Simulation summary

Task: estimate the rev-vdW-DF2 result for Ge in place of one Ir atom 3.5 Å below the Si-terminated IrSi(011) surface (axes b < a < c) (remark: a whole plane shifted sideways, so it may depend on the slab's size).
Answer: vertical position of Ge above the clean surface's outermost atoms -3.30 Å, Ge offset from the lattice site 0.23 Å, closest germanium–silicon contact distance 2.55 Å, closest germanium–iridium contact distance 2.61 Å, Bader charge of the germanium atom 0.28 e and largest atomic displacement in the host lattice 0.48 Å

Task: estimate the rev-vdW-DF2 result for Ge in place of one Ir atom in the top plane of the Ir(111) surface.
Answer: vertical position of Ge above the clean surface's outermost atoms 0.15 Å, Ge offset from the lattice site 0.15 Å, closest germanium–iridium contact distance 2.77 Å, Bader charge of the germanium atom 0.44 e and largest atomic displacement in the host lattice 0.04 Å

Task: estimate the rev-vdW-DF2 result for Pd(100) with one Pd atom 1.9 Å below the surface replaced by Ge.
Answer: vertical position of Ge above the clean surface's outermost atoms -1.85 Å, Ge offset from the lattice site 0.08 Å, closest germanium–palladium contact distance 2.67 Å, Bader charge of the germanium atom 0.61 e and largest atomic displacement in the host lattice 0.03 Å

Q: What does rev-vdW-DF2 give for Ge substituting for one Si atom in the outermost atomic layer of Si-terminated ZrSi2(021) (axes c < a < b)?
A: The vertical position of Ge above the clean surface's outermost atoms is 0.11 Å, the Ge offset from the lattice site is 0.11 Å, the closest germanium–silicon contact distance is 2.43 Å, the closest germanium–zirconium contact distance is 2.86 Å, the Bader charge of the germanium atom is -0.69 e and the largest atomic displacement in the host lattice is 0.02 Å.